Simulation summary

- Y2RhSi3 (P63/mmc), r2SCAN structure: DFT-r2SCAN (ρ₀λ)_a, constant mean free path 33.8 ×10⁻¹⁶ Ω m², product of bulk resistivity and electron mean free path for current along c, with constant mean free path 25.7 ×10⁻¹⁶ Ω m², resistivity × mean free path (constant MFP, based on direction-averaged conductivity) 30.6 ×10⁻¹⁶ Ω m²
- Pt (Fm-3m), free-standing 1.26 nm diameter [110] nanowire, 23 atoms per repeat: DFT-PBEsol mean relative bond-length change Δd/d0 on relaxing the ideal bulk-truncated structure -0.9 %, maximum transverse internuclear separation d_max in the wire 11.4 Å
- gas-phase dissociative electron attachment e⁻ + ZrF2(NMe2) → ZrF2 + NMe2⁻: ωB97M-V//ωB97X-D3(BJ) (remark: not checked against measurements; a ground state's spin is unsure) thermodynamic energy threshold E_thr at 0 K 3.65 eV
- Si on C's site near the interface of SiO2 on the polar faces of 4H-SiC, 3.0 Å into the 4H-SiC from interface 2, the C face, (000-1), of 4H-SiC against SiO2, at a site bonded to 4 Si, Fermi level at the VBM of 4H-SiC, against Si and graphite: HISS (remark: one site in one model; includes a wider rearrangement of the stack; not checked against measurements) E_f (q = +2) 2.83 eV
- Al7BN8 (Cm), C on N's site, an ordered alloy, on the 2a site with 1 B + 3 Al neighbours at a mean 1.83 Å, in the growth that favours it most, with chemical potentials relative to the elements of 0 eV for C and -2.59 eV for N: r2SCAN with HSE06 band edges (remark: the host itself is unstable; the chemical potentials are unsure; not checked against measurements) formation energy (charge +2, Fermi level at VBM) -0.52 eV, formation energy (charge +1, Fermi level at VBM) 0.73 eV, formation energy (charge 0, Fermi level at VBM) 1.97 eV, formation energy (charge -1, Fermi level at VBM) 3.77 eV, formation energy ΔEf with the Fermi level at the center of the bandgap 1.23 eV
- wurtzite AlN with Cr on 33.3% of the cation sites, stress-free, one quasi-random Al32Cr16N48 cell: r2SCAN+rVV10 effective coordination number of Al 4.0, mean bond length at Al sites 1.887 Å, effective coordination number of Cr 4.0, mean bond length at Cr sites 1.958 Å, effective coordination number of N 3.9, mean bond length at N sites 1.907 Å
- initially bare Si0.5Ge0.5(100), with buckled dimers (p(2×2)), after adsorbing 3.3 Br per nm², surface area of 1.23 nm² per cell: HSE06//r2SCAN+rVV10 (remark: one random arrangement of the alloy; r2SCAN+rVV10 missed its lab check on level shifts) valence band edge of the top half of the slab, referenced to the vacuum level -5.97 eV, CBM of the slab's upper half vs. vacuum -5.05 eV
- reaction W((CH3)3CN)(N(CH3)2)2* → W((CH3)3CN)(N(CH3)2)* + N(CH3)2* on W(110): r2SCAN+rVV10//rev-vdW-DF2 (remark: this method puts whole depositions too far uphill) ΔE of reaction with adsorbates at infinite separation -0.49 eV
- gas-phase reaction HfF4(NH2Me) → HfF4 + MeNH2: a collision-limit estimate on CCSD(T)//PBE0-D3(BJ) (remark: not checked against measurements) log10 k∞ (s⁻¹), upper bound, 200 °C 5.1, log10 k∞ (s⁻¹), upper bound, 300 °C 7.3, log10 k∞ (s⁻¹), upper bound, 400 °C 8.8
- the gas-phase reaction Al(C2H5)2(MeCp) → Al(C2H5)(MeCp) + C2H5: CCSD(T)//PBE0-D3(BJ) (remark: not checked against measurements) ΔH_rxn at 298 K 298.6 kJ mol⁻¹
- Al3Ti (I4/mmm), off-center Cl on Ti's site, D022 structure: DFT-r2SCAN relaxation volume V_rel calculated with a supercell of 256 lattice sites 11.2 Å³, nearest defect atom–Al distance 2.44 Å, off-center displacement of the Cl defect atom 0.97 Å, Bader charge on the Cl point-defect atom -1.31 e
- monoclinic HfO2(-111) hydroxylated to 2.3 bridged and 2.3 terminal OH groups/nm², I atom (bonded to Hf, and to Hf of the surface; one of 3 alike) of intact adsorbed HfI4, adsorbate coverage of 0.76 per nm²: PBEsol ΔSCF on r2SCAN+rVV10 geometries (remark: its lab check passed, but had no case like this; at best metastable, as a reacted form is lower; a bond of the surface opens) I 3d5/2 XPS peak position on a binding-energy scale zeroed at the adsorbate-free surface's vacuum level and calibrated with one measured line 624.75 eV
- fluorine-modified amorphous InGaZnO4 (bare starting surface, 1.7 substitutions/nm², each replacing one O with 2 F), surface area of 1.16 nm² per cell: r2SCAN+rVV10 (remark: from a provisional projection; one patch of a glass that a learned potential made) baseline mean ICOHP per surviving In–O back bond, prior to modification, surface In that goes on to bond 1 added F -4.47 eV, mean ICOHP of the intact In–O back bonds after modification, for surface In bonded to 1 added F -4.54 eV
- gaseous PtCl, name: platinum monochloride: B2GP-PLYP-D3(BJ)//ωB97X-D3(BJ) (remark: not checked against measurements; includes a large, rough spin-orbit shift) adiabatic ionisation energy 9.54 eV, EA (vertical) 2.37 eV, adiabatic EA 2.37 eV, vertical electron detachment energy of the anion 2.38 eV
- aqueous [Ga(NH3)(OH)(H2O)4]²⁺, octahedral, singlet: B3LYP-D4/C-PCM with no outer waters oxygen–hydrogen bond length for the most positive hydrogen 0.973 Å, ZPVE 399.0 kJ mol⁻¹, number of atoms directly bonded to the gallium atom 6
- the gas-phase reaction AsH2(OtBu) → AsH2(OH) + Me2C=CH2: transition-state theory on ωB97M-V//PBE0-D3(BJ) (remark: not checked against measurements) base-10 logarithm of the high-pressure limiting rate constant (in s⁻¹) at 200 °C -11.9, base-10 logarithm of the high-pressure limiting rate constant (in s⁻¹) at 300 °C -7.4, base-10 logarithm of the high-pressure limiting rate constant (in s⁻¹) at 400 °C -4.1